Calculated properties

Task: estimate the DFT (r2SCAN) result for Ba$_{4}$GaSn$_{3}$ intermetallic in Pmm2, no. 25.
Answer: average volume of barium atoms by Bader partitioning 33.2 Å3, average volume of gallium atoms by Bader partitioning 40.0 Å3 and average volume of tin atoms by Bader partitioning 46.5 Å3

Task: estimate the DFT (r2SCAN) result for Mg$_{3}$Pd$_{12}$Sb (magnesium palladium antimonide) in P4/mmm, no. 123.
Answer: mean imaginary part of the interband dielectric function from 800 to 2500 nm 49

Task: estimate the r2SCAN+U shifted to the HSE06 gap result for V(PO4)F in C2/c.
Answer: direct absorption edge (α = 1 μm⁻¹) 3.04 eV, calculated E$_{onset}$ − E$_{g}$ 0.18 eV, direct absorption edge (α = 10 μm⁻¹) 3.96 eV, direct-transition absorption coefficient α(589 nm) 0.00 per μm and ideal solar conversion efficiency of a 0.5 micron thick PV cell without phonon-assisted absorption 3.7 %

Q: What does DFT (r2SCAN) give for Zr$_{4}$MoZn$_{3}$ intermetallic in P4/mmm, no. 123?
A: The worst-axis ρ$_{0λ}$ is 24.1 ×10⁻¹⁶ Ω m².

Q: What does DFT (r2SCAN) give for Mg$_{14}$AlSb (magnesium aluminum antimonide) in Amm2, no. 38?
A: The color coordinate L* is 94, the CIE 1976 a* coordinate is 0.00, the yellowness (b*) is 0.00 and the chroma in the CIE L*a*b* colour space is 0.00.

Q: What does DFT (r2SCAN) give for Fe3Co5 in Amm2?
A: The plasma energy is 6.83 eV, the v$_{F}$,rms is 5.58 ×10⁵ m/s, the product of electrical resistivity ρ and carrier mean free path λ is 7.99 ×10⁻¹⁶ Ω m², the lowest Drude plasma frequency is 6.70 eV, the ω$_{p}$,max is 6.93 eV and the resistivity × MFP along the best axis is 7.57 ×10⁻¹⁶ Ω m².

Q: What does DFT (r2SCAN) give for MgZrRh in Pnma?
A: The interband ε$_{2}$ at 3 eV is 15 and the interband ε$_{2}$ at 5 eV is 7.2.

Q: What does DFT (r2SCAN) give for HfRhIrIn intermetallic in F-43m, no. 216?
A: The calculated band-gap energy is 0.00 eV.

Task: estimate the r2SCAN+U result for TlTiF4 in C2/c.
Answer: energy separation to the next valence band of the same spin 2.61 eV

Q: What does r2SCAN+U give for Rb$_{2}$CaPu$_{3}$O$_{12}$ (rubidium calcium plutonium oxide) in P-1, no. 2?
A: The average volume of rubidium atoms by Bader partitioning is 28.1 Å3, the average volume of calcium atoms by Bader partitioning is 12.1 Å3, the average volume of plutonium atoms by Bader partitioning is 13.6 Å3 and the average volume of oxygen atoms by Bader partitioning is 16.0 Å3.

Task: estimate the DFT (r2SCAN) result for NiAl$_{2}$ intermetallic in I4/mmm, no. 139.
Answer: 3d-projected local density of states at the Fermi level per eV per nickel atom 0.35 and 3p-projected local density of states at the Fermi level per eV per aluminum atom 0.31

Task: estimate the DFT (r2SCAN) result for Ca$_{2}$InN (calcium indium nitride) in R-3m, no. 166.
Answer: abs(C$_{Q}$) for In 185 MHz, highest pure quadrupole resonance frequency of indium 30.8 MHz, electric field gradient (EFG) V$_{zz}$ at nitrogen nuclei 1.32 ×10²¹ V/m², η of the EFG at N 0.00, abs(C$_{Q}$) for N 0.653 MHz and highest pure quadrupole resonance frequency of nitrogen 0.490 MHz

Task: estimate the DFT (r2SCAN) result for CsSb$_{2}$F$_{7}$ in C2/c, no. 15.
Answer: E$_{form}$ -2.64 eV/atom

Q: What does DFT (r2SCAN) give for Cr$_{2}$CoRh intermetallic in I4/mmm, no. 139?
A: The volume per atom is 12.9 Å³/atom.

Task: estimate the DFT (r2SCAN) result for Ba3Ga3NbSi2O14 in P321.
Answer: ΔE$_{hull}$ 0.0 meV per atom, cohesive energy (E$_{coh}$) 5.93 eV/atom and crystal density 5.03 g/cm³

Q: What does DFT (r2SCAN) give for Co$_{3}$Ga$_{3}$Ge (cobalt gallium germanide) in R-3m, no. 166?
A: The volume per atom is 12.9 Å³/atom.